Simulation summary

| formula | space group | case | method | remark | result | measured |
|---|---|---|---|---|---|---|
| tetragonal Rh$_2$ZnGe | P4/mmm, #123 | - | LDA | - | calculated band-gap energy 0.00 eV | - |
| tetragonal Cs$_2$CaH$_2$F$_2$ | I4/mmm, #139 | under 2 GPa | PBEsol | - | calculated band-gap energy 3.31 eV | - |
| zinc-blende cadmium sulfide | - | (110) plane strained biaxially by -0.5% | HSE06 | - | calculated band-gap energy 1.90 eV | unstrained CdS (sphalerite, F-43m): band gap 2.4 eV |
| monoclinic MgGe$_2$I$_6$ | C2/m, #12 | - | LDA | - | formation energy -0.94 eV atom⁻¹ | - |
| pyrochlore lutetium hafnate | Fd-3m, #227 | - | r2SCAN+D3(BJ) | - | formation energy -3.80 eV atom⁻¹ | - |
| monoclinic scandium(III) selenide (Sc$_2$Se$_3$) | C2/m, #12 | - | LDA | - | average volume per atom 22.5 Å³/atom | - |
| tetragonal magnesium tin nitride (MgSnN$_2$) | I4$_1$/amd, #141 | - | LAK | doubtful: it includes the strain energy of another functional's geometry | formation energy -0.37 eV atom⁻¹ | - |
| monoclinic zinc molybdate (ZnMoO$_4$) | P2$_1$/c, #14 | (001) plane strained biaxially by -1.5% | PBEsol | - | one-third of the trace of the high-frequency dielectric tensor 2.441; zero-frequency electronic refractive index (directional average) 1.562 | - |